{"compound": "monoclinic Cd3Hg2Se2Te3", "space_group": "Cm, No. 8", "method": "vdW-DF2", "calculated HOMO-LUMO gap [eV]": 0.000}
{"compound": "orthorhombic Co5Ir7", "space_group": "Cmmm, No. 65", "method": "r2SCAN meta-GGA", "total magnetic moment per atom [μB per atom]": 0.85}
{"compound": "Sr2MgRh4As3", "space_group": "C222", "system": "Ru substituting for Rh (site 2 of 3), 1 in 12", "method": "r2SCAN+SOC", "remark": "doubtful: it includes the strain energy of another functional's geometry", "substitution energy E_sub [eV]": 0.37}
{"compound": "trigonal Zr2Ni12Si7", "space_group": "P-3, No. 147", "system": "Ge_Si (6-fold site), on 1 of 14 sublattice sites", "method": "DFT (PBEsol)", "near-Fermi-level density of states (DOS, window half-width ≈ 0.4 eV) [states/eV per atom]": 0.534}
{"compound": "hexagonal FrScSe2", "space_group": "P63/mmc, No. 194", "system": "(11-20) surface, 6.0 Å thick film", "method": "HSE06 hybrid DFT", "mean nearest-neighbour distance [Å]": 2.856, "slab thickness d between the centres of the outermost atoms [Å]": 5.594, "minimum nearest-neighbour distance [Å]": 2.538}
{"compound": "trigonal Ta2Ru", "space_group": "P-3m1, No. 164", "system": "Ti_Ta (next to 5 Ru and 3 Ta), on 1 of 24 sublattice sites", "method": "DFT (PBEsol)", "substitution energy E_sub [eV]": -0.43}
{"compound": "orthorhombic Ti2Si3", "space_group": "Fmmm, No. 69", "system": "Zr_Ti (11-fold site), on 1 of 12 sublattice sites", "method": "vdW-DF3-opt1", "remark": "doubtful: it includes the strain energy of another functional's geometry", "substitution energy E_sub [eV]": -0.46}
{"compound": "MgTi", "space_group": "P4/nmm", "system": "(101) surface, 13.7 Å film", "method": "r2SCAN meta-GGA", "near-Fermi-level density of states (DOS, window half-width ≈ 0.2 eV) [states/eV per atom]": 0.687}